Simulation summary

In4TeSeS2 (P3m1) / PBE+D3(BJ) / formation energy per atom -0.45 eV atom⁻¹
Pd2AuNiGe2 (P-6m2) / MACE-MPA-0 (machine-learned potential) / formation energy per atom -0.18 eV atom⁻¹
K3Bi2 (C2/c) / DFT-PBE / formation energy per atom -0.36 eV atom⁻¹
ReWS2Se2 (P3m1) / PET-OMat-S (machine-learned potential) (remark: doubtful: it includes the strain energy of another functional's geometry) / formation energy per atom -0.42 eV atom⁻¹
ordered Ti0.5Hf0.5SeTe (Pm) / optB88-vdW / formation energy per atom -1.11 eV atom⁻¹
MnWC2 (Amm2) / DFT-PBEsol / formation energy per atom 0.57 eV atom⁻¹
Rb2LaLuS4 (C2/m) / MACE-MPA-0 (machine-learned potential) / formation energy per atom -1.86 eV atom⁻¹
ordered Sn0.5Ge0.5Te (Pmc21) / PBE+rVV10L (remark: doubtful: it includes the strain energy of another functional's geometry) / formation energy per atom -0.16 eV atom⁻¹
CuTiO2 (R3m) / SevenNet-0 (machine-learned potential) (remark: doubtful: it relaxed to a cell whose proportions differ from the given one's by over 8%) / formation energy per atom -1.78 eV atom⁻¹
BiSb3Se2Te4 (Pm) / r2SCAN+rVV10 (remark: doubtful: it includes the strain energy of another functional's geometry) / formation energy per atom -0.22 eV atom⁻¹
NiSi (P63/mmc) / DFT-PBE / formation energy per atom -0.40 eV atom⁻¹ [experiment: NiSi (Pnma): formation enthalpy = -0.4642 eV/atom (298 K)]
B2NP (P-6m2) / r2SCAN+rVV10 / formation energy per atom 0.07 eV atom⁻¹
HfO2 (Pca21) / revPBE / formation energy per atom -3.36 eV atom⁻¹ [experiment: HfO2 (monoclinic, P21/c): formation enthalpy = -1144.7 kJ/mol (298 K)]
SrHoMn2O6 (Pmn21) / PBE+U / formation energy per atom -2.76 eV atom⁻¹
Rb4FeGe2O7 (P-1) / PBE+U / formation energy per atom -1.98 eV atom⁻¹
ordered Ga0.5Al0.5N (C2/m) / SCAN (remark: doubtful: it includes the strain energy of another functional's geometry) / formation energy per atom -0.97 eV atom⁻¹
Ag2Cu3NiSn2 (Pm) / DFT-PBE / formation energy per atom 0.03 eV atom⁻¹
Cu2InScO4 (P2/m) / DFT-PBE / formation energy per atom -1.71 eV atom⁻¹
ordered Sn0.5Ge0.5 (P63mc) / DFT-r2SCAN / formation energy per atom 0.04 eV atom⁻¹
HfSiGe2 (Pm) / DFT (LDA) (remark: doubtful: the cell's symmetry or starting geometry may have kept it from a lower structure) / formation energy per atom 0.03 eV atom⁻¹
TaV6N7 (R-3) / MS2 (remark: doubtful: it includes the strain energy of another functional's geometry) / formation energy per atom -1.08 eV atom⁻¹
ordered Ge0.625Si0.375 (P3m1) / DFT-PBE (remark: doubtful: it includes the strain energy of another functional's geometry) / formation energy per atom 0.04 eV atom⁻¹
ordered Ge0.75Sn0.25 (Cm) / PET-OMat-S (machine-learned potential) / formation energy per atom 0.03 eV atom⁻¹
W2CSi (P-6m2) / DFT-PBEsol / formation energy per atom -0.06 eV atom⁻¹